Relaxed structures from a DFT study of P substituting for Si at the coincidence interface of tetragonal MoSi2(110) with two sheets of graphene

They can include metastable forms and reference structures, such as a clean host or a free molecule. Learned potentials proposed many of the starting structures, and made any amorphous part.

A periodic cell (Mo27PSi53), relaxed in r2SCAN+rVV10:
81
Lattice="9.5909 0 0 0 9.5909 0 4.7955 4.7955 11.7096" pbc="T T T"
Mo 3.197 3.191 0.002
Mo 6.393 3.191 0.002
Mo 9.59 3.188 0.005
Mo 3.197 6.387 0.001
Mo 6.393 6.387 0.002
Mo 9.59 6.39 0.005
Mo 3.194 9.585 0.005
Mo 6.396 9.585 0.005
Mo 9.59 9.585 0.026
Si 1.615 1.61 1.28
Si 4.795 1.596 1.286
Si 7.974 1.61 1.28
Si 1.601 4.789 1.286
Si 4.795 4.789 1.288
Si 7.988 4.789 1.286
Si 1.615 7.969 1.28
Si 4.795 7.982 1.286
Si 7.974 7.969 1.28
Si 3.197 3.191 2.621
Si 6.393 3.191 2.621
Si 9.59 3.206 2.615
Si 3.197 6.387 2.621
Si 6.393 6.387 2.621
Si 9.59 6.373 2.615
Si 3.212 9.585 2.615
Si 6.378 9.585 2.615
P 9.59 9.584 2.651
Mo 1.599 4.789 3.906
Mo 4.795 4.789 3.905
Mo 7.99 4.789 3.906
Mo 4.795 7.985 3.906
Mo 8.011 8.005 3.888
Mo 11.17 8.005 3.888
Mo 4.795 11.185 3.906
Mo 8.011 11.164 3.888
Mo 11.169 11.164 3.888
Si 3.198 3.193 5.193
Si 6.391 3.193 5.193
Si 9.59 3.19 5.189
Si 3.198 6.386 5.193
Si 6.391 6.386 5.193
Si 9.59 6.388 5.19
Si 3.196 9.585 5.19
Si 6.394 9.585 5.19
Si 9.59 9.585 5.237
Si 4.795 4.789 6.523
Si 7.992 4.789 6.522
Si 11.189 4.789 6.522
Si 4.795 7.986 6.522
Si 7.989 7.983 6.524
Si 11.192 7.983 6.524
Si 4.795 11.183 6.522
Si 7.989 11.186 6.524
Si 11.192 11.186 6.524
Mo 6.393 6.387 7.808
Mo 9.59 6.388 7.806
Mo 12.787 6.387 7.808
Mo 3.196 9.585 7.806
Mo 6.394 9.584 7.806
Mo 9.59 9.584 7.814
Mo 6.393 12.782 7.808
Mo 9.59 12.781 7.806
Mo 12.787 12.782 7.808
Si 4.795 4.789 9.101
Si 7.992 4.789 9.095
Si 11.189 4.789 9.095
Si 4.795 7.986 9.095
Si 7.991 7.985 9.096
Si 11.19 7.985 9.096
Si 4.795 11.183 9.095
Si 7.991 11.184 9.096
Si 11.189 11.184 9.096
Si 6.39 6.384 10.426
Si 9.59 6.388 10.423
Si 12.79 6.384 10.426
Si 6.394 9.585 10.423
Si 9.59 9.584 10.425
Si 12.787 9.585 10.423
Si 6.391 12.784 10.426
Si 9.59 12.781 10.423
Si 12.79 12.784 10.426

A periodic cell (C52Mo24PSi47), relaxed in r2SCAN+rVV10 with the first 38 atoms held:
124
Lattice="9.0194 0 0 4.4882 7.8234 0 0.1431 -0.2157 21.3268" pbc="T T T"
C 0.229 -0.022 15.705
C 7.858 0.377 15.692
C 2.656 0.578 15.69
C 1.267 0.98 15.689
C 5.082 1.182 15.696
C 3.694 1.58 15.695
C 7.508 1.781 15.691
C 6.119 2.185 15.692
C 9.935 2.381 15.688
C 8.547 2.784 15.687
C 3.344 2.985 15.715
C 10.973 3.387 15.701
C 5.771 3.59 15.687
C 4.384 3.991 15.701
C 8.198 4.189 15.678
C 6.811 4.592 15.677
C 10.623 4.79 15.678
C 9.237 5.19 15.684
C 4.03 5.392 15.701
C 11.661 5.792 15.689
C 6.461 5.994 15.694
C 5.07 6.396 15.718
C 8.884 6.595 15.711
C 7.495 6.999 15.694
C 11.312 7.197 15.695
C 9.923 7.601 15.713
Si 2.821 0.325 19.046
Si 11.767 5.507 19.044
Si 7.336 0.313 19.058
Si 5.017 1.593 19.059
Si 9.534 1.587 19.059
Mo 2.789 2.919 19.106
Mo 7.305 2.905 19.115
Si 5.071 4.234 19.056
Si 9.578 4.234 19.067
Si 7.263 5.503 19.064
Mo 5.035 6.819 19.105
Mo 9.533 6.828 19.109
Si 2.66 0.522 2.229
Si 7.17 0.522 2.23
Si 4.898 1.819 2.23
Si 9.407 1.818 2.23
Mo 2.646 3.127 2.233
Mo 7.157 3.126 2.231
Si 4.905 4.435 2.232
Si 9.414 4.435 2.231
Si 7.143 5.731 2.232
Si 11.652 5.731 2.231
Mo 4.89 7.038 2.231
Mo 9.4 7.039 2.233
Mo 3.778 1.171 4.492
Mo 8.289 1.17 4.49
Si 1.526 2.477 4.483
Si 6.039 2.479 4.486
Si 3.765 3.773 4.49
Si 8.277 3.776 4.489
Mo 6.025 5.083 4.489
Mo 10.535 5.079 4.493
Si 3.774 6.389 4.487
Si 8.281 6.389 4.495
Si 6.011 7.685 4.489
Si 10.519 7.684 4.492
Mo 7.159 3.128 6.725
Mo 4.893 7.039 6.728
Mo 9.4 7.033 6.743
Si 2.669 0.526 6.771
Si 7.177 0.525 6.775
Si 4.902 1.809 6.758
Si 9.399 1.813 6.76
Mo 2.664 3.135 6.754
Si 4.909 4.437 6.757
Si 9.424 4.436 6.777
Si 7.13 5.722 6.783
Si 11.648 5.735 6.766
Mo 3.779 1.198 8.913
Mo 8.292 1.18 8.924
Mo 5.969 5.058 8.926
Mo 10.567 5.051 8.927
Si 6.097 2.457 8.985
Si 10.509 2.455 8.969
P 3.7 3.725 9
Si 8.233 3.78 9.012
Si 8.294 6.39 9.021
Si 12.8 6.459 9.009
Si 5.993 7.653 9.001
Si 10.484 7.658 9.012
C 8.867 1.333 12.34
C 9.552 3.74 12.346
C 2.963 4.342 12.349
C 10.592 4.743 12.332
C 5.388 4.943 12.33
C 3.998 5.346 12.346
C 6.427 5.949 12.339
C 0.197 -0.072 12.355
C 4.012 0.13 12.362
C 2.623 0.533 12.359
C 6.439 0.73 12.365
C 5.05 1.133 12.366
C 7.476 1.734 12.352
C 2.274 1.938 12.361
C 9.906 2.338 12.351
C 4.701 2.537 12.367
C 3.314 2.94 12.366
C 7.127 3.138 12.367
C 5.74 3.538 12.355
C 8.164 4.14 12.358
C 7.815 5.546 12.356
C 10.24 6.15 12.35
C 8.851 6.549 12.364
C 12.667 6.749 12.356
C 11.277 7.152 12.364
C 6.074 7.353 12.354
Mo 3.92 0.958 21.314
Mo 8.432 0.953 21.315
Si 1.68 2.269 21.275
Si 6.19 2.267 21.277
Si 3.9 3.555 21.274
Si 8.409 3.553 21.278
Mo 6.166 4.867 21.317
Mo 10.677 4.867 21.316
Si 3.923 6.179 21.273
Si 8.432 6.182 21.277
Si 6.144 7.465 21.273
Si 10.652 7.465 21.275

A periodic cell (C52Mo24PSi47), relaxed in r2SCAN+rVV10 with the first 38 atoms held:
124
Lattice="9.0194 0 0 4.4882 7.8234 0 0.1431 -0.2157 21.3268" pbc="T T T"
C 0.229 -0.022 15.705
C 7.858 0.377 15.692
C 2.656 0.578 15.69
C 1.267 0.98 15.689
C 5.082 1.182 15.696
C 3.694 1.58 15.695
C 7.508 1.781 15.691
C 6.119 2.185 15.692
C 9.935 2.381 15.688
C 8.547 2.784 15.687
C 3.344 2.985 15.715
C 10.973 3.387 15.701
C 5.771 3.59 15.687
C 4.384 3.991 15.701
C 8.198 4.189 15.678
C 6.811 4.592 15.677
C 10.623 4.79 15.678
C 9.237 5.19 15.684
C 4.03 5.392 15.701
C 11.661 5.792 15.689
C 6.461 5.994 15.694
C 5.07 6.396 15.718
C 8.884 6.595 15.711
C 7.495 6.999 15.694
C 11.312 7.197 15.695
C 9.923 7.601 15.713
Si 2.821 0.325 19.046
Si 11.767 5.507 19.044
Si 7.336 0.313 19.058
Si 5.017 1.593 19.059
Si 9.534 1.587 19.059
Mo 2.789 2.919 19.106
Mo 7.305 2.905 19.115
Si 5.071 4.234 19.056
Si 9.578 4.234 19.067
Si 7.263 5.503 19.064
Mo 5.035 6.819 19.105
Mo 9.533 6.828 19.109
Si 2.66 0.521 2.231
Si 7.171 0.521 2.231
Si 4.898 1.817 2.231
Si 9.409 1.817 2.231
Mo 2.647 3.126 2.231
Mo 7.157 3.125 2.233
Si 4.905 4.433 2.232
Si 9.416 4.434 2.231
Si 7.143 5.73 2.231
Si 11.653 5.73 2.231
Mo 4.891 7.037 2.234
Mo 9.401 7.037 2.231
Mo 3.779 1.167 4.489
Mo 8.289 1.171 4.493
Si 1.528 2.474 4.489
Si 6.04 2.477 4.491
Si 3.766 3.77 4.486
Si 8.279 3.773 4.484
Mo 6.026 5.078 4.494
Mo 10.535 5.08 4.491
Si 3.774 6.389 4.492
Si 8.281 6.388 4.489
Si 6.011 7.685 4.495
Si 10.519 7.684 4.487
Mo 2.646 3.121 6.725
Mo 4.894 7.038 6.745
Mo 9.4 7.032 6.726
Si 2.675 0.525 6.78
Si 7.179 0.514 6.765
Si 4.896 1.811 6.754
Si 9.401 1.814 6.775
Mo 7.141 3.114 6.757
Si 4.902 4.44 6.762
Si 9.426 4.437 6.764
Si 7.135 5.72 6.775
Si 11.649 5.724 6.777
Mo 3.834 1.183 8.917
Mo 8.264 1.202 8.926
Mo 6.022 5.043 8.922
Mo 10.537 5.075 8.927
Si 1.573 2.473 9.005
P 6.106 2.515 8.995
Si 3.709 3.788 8.991
Si 8.315 3.8 8.982
Si 3.811 6.416 9.026
Si 8.299 6.412 9
Si 10.515 7.616 8.995
Si 6.001 7.678 9.021
C 8.836 1.306 12.338
C 7.445 1.707 12.343
C 9.522 3.713 12.349
C 10.561 4.716 12.338
C 5.357 4.915 12.342
C 6.396 5.921 12.344
C 10.209 6.122 12.348
C 0.167 -0.099 12.358
C 3.98 0.102 12.357
C 2.592 0.506 12.362
C 6.408 0.702 12.353
C 5.019 1.105 12.355
C 2.243 1.911 12.367
C 9.875 2.311 12.353
C 4.67 2.51 12.366
C 3.283 2.913 12.373
C 7.096 3.111 12.362
C 5.71 3.511 12.36
C 8.134 4.113 12.356
C 2.933 4.315 12.359
C 3.968 5.319 12.36
C 7.784 5.519 12.356
C 8.819 6.521 12.36
C 12.636 6.721 12.36
C 11.247 7.124 12.359
C 6.043 7.326 12.359
Mo 3.921 0.957 21.314
Mo 8.433 0.953 21.316
Si 1.68 2.268 21.275
Si 6.19 2.267 21.276
Si 3.9 3.554 21.275
Si 8.409 3.553 21.279
Mo 6.166 4.866 21.317
Mo 10.677 4.867 21.315
Si 3.924 6.179 21.273
Si 8.432 6.181 21.277
Si 6.144 7.465 21.273
Si 10.652 7.465 21.275

A periodic cell (C52Mo24PSi47), relaxed in r2SCAN+rVV10 with the first 38 atoms held:
124
Lattice="9.0194 0 0 4.4882 7.8234 0 0.1431 -0.2157 21.3268" pbc="T T T"
C 0.229 -0.022 15.705
C 7.858 0.377 15.692
C 2.656 0.578 15.69
C 1.267 0.98 15.689
C 5.082 1.182 15.696
C 3.694 1.58 15.695
C 7.508 1.781 15.691
C 6.119 2.185 15.692
C 9.935 2.381 15.688
C 8.547 2.784 15.687
C 3.344 2.985 15.715
C 10.973 3.387 15.701
C 5.771 3.59 15.687
C 4.384 3.991 15.701
C 8.198 4.189 15.678
C 6.811 4.592 15.677
C 10.623 4.79 15.678
C 9.237 5.19 15.684
C 4.03 5.392 15.701
C 11.661 5.792 15.689
C 6.461 5.994 15.694
C 5.07 6.396 15.718
C 8.884 6.595 15.711
C 7.495 6.999 15.694
C 11.312 7.197 15.695
C 9.923 7.601 15.713
Si 2.821 0.325 19.046
Si 11.767 5.507 19.044
Si 7.336 0.313 19.058
Si 5.017 1.593 19.059
Si 9.534 1.587 19.059
Mo 2.789 2.919 19.106
Mo 7.305 2.905 19.115
Si 5.071 4.234 19.056
Si 9.578 4.234 19.067
Si 7.263 5.503 19.064
Mo 5.035 6.819 19.105
Mo 9.533 6.828 19.109
Si 2.658 0.524 2.23
Si 7.17 0.523 2.232
Si 4.897 1.819 2.231
Si 9.408 1.819 2.231
Mo 2.645 3.127 2.233
Mo 7.155 3.127 2.232
Si 4.903 4.435 2.231
Si 9.414 4.434 2.231
Si 7.141 5.73 2.231
Si 11.651 5.731 2.232
Mo 4.89 7.038 2.232
Mo 9.399 7.039 2.232
Mo 3.779 1.168 4.492
Mo 8.289 1.172 4.489
Si 1.526 2.478 4.494
Si 6.038 2.478 4.487
Si 3.763 3.773 4.491
Si 8.277 3.774 4.49
Mo 6.022 5.082 4.492
Mo 10.531 5.084 4.493
Si 3.771 6.392 4.487
Si 8.279 6.389 4.483
Si 6.008 7.688 4.489
Si 10.517 7.685 4.491
Mo 2.643 3.125 6.742
Mo 7.159 3.127 6.727
Mo 4.89 7.042 6.729
Si 2.669 0.524 6.772
Si 7.175 0.526 6.759
Si 4.892 1.824 6.761
Si 9.396 1.814 6.783
Si 4.907 4.437 6.775
Si 9.421 4.44 6.777
Si 7.13 5.723 6.761
Si 11.655 5.722 6.766
Mo 9.418 7.045 6.755
Mo 3.812 1.134 8.913
Mo 8.245 1.157 8.928
Mo 6.015 5.082 8.924
Mo 10.53 5.119 8.927
Si 1.543 2.487 9.023
Si 6.048 2.539 8.991
Si 3.724 3.745 9.012
Si 8.254 3.748 9.013
Si 3.828 6.376 9.011
Si 8.237 6.355 8.968
P 10.452 7.644 8.998
Si 5.97 7.689 9.002
C 8.958 1.272 12.343
C 7.567 1.673 12.348
C 10.683 4.682 12.336
C 5.478 4.882 12.341
C 6.517 5.888 12.341
C 10.33 6.088 12.341
C 4.102 0.069 12.353
C 2.713 0.472 12.359
C 6.529 0.668 12.356
C 5.142 1.071 12.361
C 2.365 1.877 12.367
C 9.997 2.277 12.355
C 4.793 2.475 12.373
C 3.405 2.878 12.374
C 7.218 3.077 12.369
C 5.831 3.477 12.366
C 9.643 3.679 12.351
C 8.255 4.079 12.359
C 3.054 4.281 12.358
C 4.089 5.285 12.358
C 7.905 5.485 12.354
C 8.941 6.487 12.352
C 12.757 6.688 12.358
C 11.368 7.09 12.356
C 6.164 7.292 12.357
C 4.777 7.691 12.36
Mo 3.92 0.958 21.314
Mo 8.432 0.954 21.316
Si 1.679 2.269 21.275
Si 6.189 2.267 21.277
Si 3.899 3.555 21.275
Si 8.409 3.554 21.278
Mo 6.165 4.867 21.317
Mo 10.676 4.868 21.316
Si 3.922 6.18 21.273
Si 8.431 6.182 21.277
Si 6.143 7.466 21.273
Si 10.652 7.466 21.275

A periodic cell (C52Mo24PSi47), relaxed in r2SCAN+rVV10 with the first 38 atoms held:
124
Lattice="9.0194 0 0 4.4882 7.8234 0 0.1431 -0.2157 21.3268" pbc="T T T"
C 0.229 -0.022 15.705
C 7.858 0.377 15.692
C 2.656 0.578 15.69
C 1.267 0.98 15.689
C 5.082 1.182 15.696
C 3.694 1.58 15.695
C 7.508 1.781 15.691
C 6.119 2.185 15.692
C 9.935 2.381 15.688
C 8.547 2.784 15.687
C 3.344 2.985 15.715
C 10.973 3.387 15.701
C 5.771 3.59 15.687
C 4.384 3.991 15.701
C 8.198 4.189 15.678
C 6.811 4.592 15.677
C 10.623 4.79 15.678
C 9.237 5.19 15.684
C 4.03 5.392 15.701
C 11.661 5.792 15.689
C 6.461 5.994 15.694
C 5.07 6.396 15.718
C 8.884 6.595 15.711
C 7.495 6.999 15.694
C 11.312 7.197 15.695
C 9.923 7.601 15.713
Si 2.821 0.325 19.046
Si 11.767 5.507 19.044
Si 7.336 0.313 19.058
Si 5.017 1.593 19.059
Si 9.534 1.587 19.059
Mo 2.789 2.919 19.106
Mo 7.305 2.905 19.115
Si 5.071 4.234 19.056
Si 9.578 4.234 19.067
Si 7.263 5.503 19.064
Mo 5.035 6.819 19.105
Mo 9.533 6.828 19.109
Si 2.658 0.525 2.231
Si 7.168 0.524 2.229
Si 4.896 1.821 2.23
Si 9.405 1.82 2.231
Mo 2.644 3.128 2.231
Mo 7.154 3.128 2.233
Si 4.902 4.435 2.23
Si 9.412 4.436 2.231
Si 7.14 5.731 2.232
Si 11.649 5.732 2.23
Mo 4.889 7.039 2.232
Mo 9.398 7.04 2.23
Mo 3.778 1.173 4.487
Mo 8.287 1.17 4.492
Si 1.526 2.48 4.485
Si 6.034 2.48 4.494
Si 3.765 3.776 4.487
Si 8.271 3.776 4.492
Mo 6.019 5.086 4.493
Mo 10.53 5.084 4.49
Si 3.767 6.391 4.482
Si 8.279 6.393 4.486
Si 6.005 7.687 4.49
Si 10.517 7.689 4.488
Mo 2.647 3.129 6.723
Mo 7.151 3.128 6.744
Mo 9.4 7.04 6.725
Si 2.663 0.526 6.753
Si 7.177 0.528 6.774
Si 4.884 1.813 6.778
Si 9.399 1.829 6.762
Si 4.907 4.444 6.772
Si 9.415 4.439 6.777
Si 7.14 5.724 6.763
Si 11.639 5.726 6.762
Mo 4.902 7.052 6.755
Mo 3.735 1.137 8.916
Mo 8.318 1.155 8.925
Mo 6.002 5.128 8.922
Mo 10.532 5.08 8.926
Si 6.044 2.485 9.014
Si 10.56 2.544 8.993
Si 3.747 3.74 8.996
Si 8.223 3.757 9.029
Si 8.339 6.364 8.994
Si 12.74 6.372 8.98
P 5.937 7.652 8.995
Si 10.482 7.688 9.001
C 8.874 1.284 12.338
C 10.6 4.694 12.337
C 5.395 4.894 12.343
C 6.434 5.9 12.343
C 0.205 -0.121 12.355
C 4.019 0.08 12.365
C 2.63 0.483 12.359
C 6.446 0.681 12.37
C 5.058 1.083 12.374
C 7.483 1.686 12.357
C 2.282 1.889 12.363
C 9.913 2.289 12.35
C 4.709 2.487 12.381
C 3.321 2.89 12.377
C 7.134 3.089 12.376
C 5.748 3.489 12.372
C 9.56 3.691 12.35
C 8.172 4.091 12.363
C 2.971 4.293 12.359
C 4.006 5.297 12.36
C 7.823 5.497 12.36
C 10.247 6.1 12.354
C 8.858 6.499 12.368
C 12.675 6.7 12.359
C 11.285 7.102 12.367
C 6.081 7.304 12.357
Mo 3.92 0.958 21.314
Mo 8.432 0.954 21.316
Si 1.679 2.27 21.275
Si 6.189 2.268 21.276
Si 3.898 3.556 21.274
Si 8.408 3.554 21.279
Mo 6.165 4.868 21.317
Mo 10.675 4.868 21.315
Si 3.922 6.18 21.273
Si 8.431 6.183 21.277
Si 6.143 7.466 21.273
Si 10.651 7.466 21.275

A periodic cell (C52Mo24PSi47), relaxed in r2SCAN+rVV10 with the first 38 atoms held:
124
Lattice="9.0194 0 0 4.4882 7.8234 0 0.1431 -0.2157 21.3268" pbc="T T T"
C 0.229 -0.022 15.705
C 7.858 0.377 15.692
C 2.656 0.578 15.69
C 1.267 0.98 15.689
C 5.082 1.182 15.696
C 3.694 1.58 15.695
C 7.508 1.781 15.691
C 6.119 2.185 15.692
C 9.935 2.381 15.688
C 8.547 2.784 15.687
C 3.344 2.985 15.715
C 10.973 3.387 15.701
C 5.771 3.59 15.687
C 4.384 3.991 15.701
C 8.198 4.189 15.678
C 6.811 4.592 15.677
C 10.623 4.79 15.678
C 9.237 5.19 15.684
C 4.03 5.392 15.701
C 11.661 5.792 15.689
C 6.461 5.994 15.694
C 5.07 6.396 15.718
C 8.884 6.595 15.711
C 7.495 6.999 15.694
C 11.312 7.197 15.695
C 9.923 7.601 15.713
Si 2.821 0.325 19.046
Si 11.767 5.507 19.044
Si 7.336 0.313 19.058
Si 5.017 1.593 19.059
Si 9.534 1.587 19.059
Mo 2.789 2.919 19.106
Mo 7.305 2.905 19.115
Si 5.071 4.234 19.056
Si 9.578 4.234 19.067
Si 7.263 5.503 19.064
Mo 5.035 6.819 19.105
Mo 9.533 6.828 19.109
Si 2.661 0.525 2.229
Si 7.171 0.524 2.23
Si 4.899 1.821 2.228
Si 9.408 1.82 2.231
Mo 2.647 3.129 2.231
Mo 7.157 3.129 2.23
Si 4.906 4.436 2.229
Si 9.416 4.437 2.231
Si 7.144 5.732 2.229
Si 11.653 5.733 2.229
Mo 4.892 7.039 2.23
Mo 9.401 7.041 2.232
Mo 3.781 1.175 4.49
Mo 8.289 1.173 4.487
Si 1.53 2.482 4.488
Si 6.039 2.479 4.487
Si 3.769 3.778 4.48
Si 8.277 3.776 4.486
Mo 6.026 5.085 4.489
Mo 10.537 5.082 4.491
Si 3.771 6.393 4.487
Si 8.285 6.393 4.49
Si 6.009 7.689 4.484
Si 10.522 7.689 4.492
Mo 7.158 3.127 6.724
Mo 4.889 7.042 6.724
Mo 9.407 7.041 6.74
Si 2.668 0.518 6.758
Si 7.186 0.533 6.781
Si 4.893 1.817 6.767
Si 9.405 1.82 6.756
Mo 2.633 3.12 6.751
Si 4.917 4.444 6.756
Si 9.414 4.444 6.765
Si 7.139 5.73 6.773
Si 11.648 5.726 6.774
Mo 3.759 1.191 8.909
Mo 8.34 1.206 8.928
Mo 10.545 5.042 8.925
Mo 6.016 5.089 8.92
P 1.613 2.522 9.001
Si 6.078 2.479 8.991
Si 3.812 3.8 8.959
Si 8.21 3.802 9.011
Si 8.328 6.411 9.01
Si 12.809 6.431 9.01
Si 5.998 7.63 8.989
Si 10.513 7.68 9.017
C 8.901 1.269 12.325
C 7.509 1.671 12.342
C 9.94 2.274 12.336
C 9.586 3.676 12.333
C 2.997 4.278 12.339
C 10.626 4.679 12.319
C 5.422 4.878 12.331
C 4.033 5.282 12.345
C 6.46 5.885 12.335
C 10.273 6.085 12.341
C 6.107 7.289 12.35
C 4.72 7.687 12.347
C 4.045 0.065 12.359
C 2.656 0.469 12.353
C 6.472 0.665 12.357
C 5.084 1.068 12.363
C 2.307 1.874 12.352
C 4.735 2.472 12.365
C 3.348 2.875 12.357
C 7.16 3.074 12.364
C 5.774 3.474 12.358
C 8.198 4.076 12.35
C 7.849 5.481 12.351
C 8.884 6.484 12.358
C 12.701 6.684 12.35
C 11.311 7.087 12.356
Mo 3.921 0.959 21.314
Mo 8.433 0.954 21.315
Si 1.68 2.27 21.274
Si 6.19 2.268 21.276
Si 3.9 3.556 21.274
Si 8.41 3.554 21.278
Mo 6.166 4.868 21.316
Mo 10.677 4.868 21.315
Si 3.923 6.18 21.272
Si 8.432 6.183 21.277
Si 6.144 7.466 21.273
Si 10.652 7.466 21.274

A periodic cell (C52Mo24PSi47), relaxed in r2SCAN+rVV10 with the first 38 atoms held:
124
Lattice="9.0194 0 0 4.4882 7.8234 0 0.1431 -0.2157 21.3268" pbc="T T T"
C 0.229 -0.022 15.705
C 7.858 0.377 15.692
C 2.656 0.578 15.69
C 1.267 0.98 15.689
C 5.082 1.182 15.696
C 3.694 1.58 15.695
C 7.508 1.781 15.691
C 6.119 2.185 15.692
C 9.935 2.381 15.688
C 8.547 2.784 15.687
C 3.344 2.985 15.715
C 10.973 3.387 15.701
C 5.771 3.59 15.687
C 4.384 3.991 15.701
C 8.198 4.189 15.678
C 6.811 4.592 15.677
C 10.623 4.79 15.678
C 9.237 5.19 15.684
C 4.03 5.392 15.701
C 11.661 5.792 15.689
C 6.461 5.994 15.694
C 5.07 6.396 15.718
C 8.884 6.595 15.711
C 7.495 6.999 15.694
C 11.312 7.197 15.695
C 9.923 7.601 15.713
Si 2.821 0.325 19.046
Si 11.767 5.507 19.044
Si 7.336 0.313 19.058
Si 5.017 1.593 19.059
Si 9.534 1.587 19.059
Mo 2.789 2.919 19.106
Mo 7.305 2.905 19.115
Si 5.071 4.234 19.056
Si 9.578 4.234 19.067
Si 7.263 5.503 19.064
Mo 5.035 6.819 19.105
Mo 9.533 6.828 19.109
Si 2.659 0.524 2.23
Si 7.17 0.523 2.231
Si 4.897 1.82 2.23
Si 9.407 1.819 2.232
Mo 2.646 3.127 2.232
Mo 7.156 3.128 2.233
Si 4.903 4.436 2.231
Si 9.415 4.436 2.233
Si 7.142 5.732 2.232
Si 11.652 5.732 2.232
Mo 4.89 7.039 2.234
Mo 9.399 7.04 2.231
Mo 3.779 1.171 4.491
Mo 8.287 1.175 4.494
Si 1.528 2.481 4.487
Si 6.036 2.479 4.484
Si 3.766 3.777 4.488
Si 8.274 3.775 4.492
Mo 6.024 5.081 4.494
Mo 10.535 5.084 4.49
Si 3.771 6.391 4.495
Si 8.283 6.391 4.488
Si 6.007 7.687 4.492
Si 10.521 7.686 4.489
Mo 2.649 3.13 6.725
Mo 4.887 7.04 6.744
Mo 9.405 7.037 6.726
Si 2.665 0.525 6.772
Si 7.179 0.531 6.776
Si 4.889 1.813 6.757
Si 9.411 1.814 6.767
Mo 7.173 3.138 6.759
Si 4.913 4.44 6.773
Si 9.421 4.438 6.762
Si 7.136 5.737 6.765
Si 11.641 5.724 6.785
Mo 3.786 1.16 8.915
Mo 8.285 1.218 8.928
Mo 6.04 5.063 8.924
Mo 10.495 5.054 8.933
Si 1.597 2.458 8.999
Si 5.994 2.452 8.963
P 8.196 3.743 9.021
Si 3.732 3.774 8.996
Si 8.298 6.444 8.994
Si 12.8 6.401 9.03
Si 5.968 7.665 9.011
Si 10.509 7.65 9
C 8.883 1.313 12.332
C 7.491 1.715 12.345
C 9.922 2.318 12.344
C 9.568 3.721 12.34
C 10.608 4.724 12.329
C 5.404 4.923 12.336
C 6.443 5.929 12.34
C 10.255 6.13 12.348
C 0.214 -0.091 12.355
C 4.028 0.11 12.363
C 2.639 0.513 12.36
C 6.455 0.71 12.362
C 5.066 1.113 12.368
C 2.29 1.919 12.363
C 4.717 2.517 12.373
C 3.33 2.92 12.372
C 7.143 3.119 12.363
C 5.757 3.518 12.36
C 8.18 4.12 12.353
C 2.979 4.322 12.352
C 4.015 5.327 12.354
C 7.831 5.526 12.353
C 8.866 6.529 12.362
C 12.683 6.729 12.358
C 11.293 7.132 12.362
C 6.089 7.333 12.356
Mo 3.92 0.958 21.314
Mo 8.432 0.954 21.316
Si 1.679 2.27 21.275
Si 6.19 2.268 21.277
Si 3.899 3.556 21.275
Si 8.409 3.554 21.278
Mo 6.166 4.867 21.317
Mo 10.676 4.868 21.316
Si 3.923 6.18 21.273
Si 8.432 6.182 21.277
Si 6.143 7.466 21.274
Si 10.652 7.466 21.275
